Compound; Space group; System; Theory; Remark; Result
YB3O6; Ibam; Zr on Y's site; r2SCAN with HSE06 band edges; -; "number of unpaired electrons per defect of charge +1 0.00; number of unpaired electrons per defect of charge 0 1"
CrMg5S6 (1 3 1); C2/m, no. 12; terminated by CrMg5S6 over CrMg5S6, from the bulk band edges; r2SCAN; -; ionisation energy 3.62 eV
In7Ga3; P-1; (1-20) surface, ending in In7Ga3 over In7Ga3; r2SCAN; -; surface energy γ 0.41 J/m2
Ga2SSi; I-42d, no. 122; Si antisite on the Ga site; r2SCAN with HSE06 band edges; -; "(+1/−1) charge transition level above the VBM 1.59 eV; (+1/−1) charge transition level below the CBM 0.52 eV"
HZO; Pc, no. 7; substitutional Y impurity at the Hf site next to a substitutional Y impurity at the Hf site, compositionally ordered alloy; HSE06; "the host may rearrange around Y_Hf–Y_Hf(+1); the host may rearrange around Y_Hf(+1)"; binding energy for Y_Hf (q = 0) + Y_Hf (q = +1) ⇌ (Y_Hf–Y_Hf) (q = +1) (isolated defects minus complex) 0.22 eV
IrNiO6Pt; P-31c, no. 163; -; r2SCAN; -; cell volume per atom 10.6 Å³ per atom
EuH2NO5; P21, no. 4; -; r2SCAN+rVV10; -; "ΔE_hull 0.0 meV atom⁻¹; cohesive energy 4.39 eV atom⁻¹; calculated density 4.66 g/cm³"
EuNiSi2 (0 1 0); Cmcm, no. 63; terminated by a half-occupied layer of Eu over Si; r2SCAN; -; workfunction 2.33 eV